Within HSE06 (VASP, on relaxed structures, arrangements: 3, mesh: 4, test path: True), the Si diffusion step along the Si(I)-O-Si(III) bridge at the Si(110)-SiO2 boundary strained by +3.2% (structure C, across 29, 144° Si-O-Si angle) is found to have a migration barrier height ΔEm of 2.24 eV.